Calculated properties

Calculations on Cs<sub>5</sub>OCl<sub>2</sub>F in Cmc2<sub>1</sub> with r²SCAN+rVV10 yield a ⟨V<sub>Bader</sub>⟩(Cs) of 38.3 Å3, a ⟨V<sub>Bader</sub>⟩(O) of 20.5 Å3, a ⟨V<sub>Bader</sub>⟩(Cl) of 37.3 Å3 and a ⟨V<sub>Bader</sub>⟩(F) of 19.3 Å3.